{"compound": "M'-LuTaO4", "space_group": "P2/c", "system": "at 5 GPa", "method": "HSE06@PBE", "calculated energy gap [eV]": 5.97}
{"compound": "TaRuZn2", "space_group": "Fm-3m", "method": "MACE-MPA-0 (machine-learned potential)", "remark": "without LO-TO splitting", "highest optical phonon frequency at Γ [cm-1]": 210}
{"compound": "PtFe", "space_group": "R-3m", "system": "biaxially strained by -3% in the (0001) plane", "method": "DFT (PBEsol)", "remark": "not the ground state", "electronic DOS in a window of about ±0.4 eV centered on the Fermi energy [states/eV per atom]": 1.189, "largest on-site spin moment [μ_B]": 2.258, "avg. in-plane stress (+ = tension) [GPa]": -17.32, "experimental value": "unstrained PtFe (CuAuI type, P4/mmm): ordered moment = 2.8 μB (for Fe, 300 K, atomically ordered)"}
{"compound": "MoReSe4", "system": "ultrathin sheet, in-plane uniaxial ε = +1.6%, ⊥ shortest lattice translation, other dimensions kept constant", "method": "DFT-LDA", "electron work function [eV]": 4.66}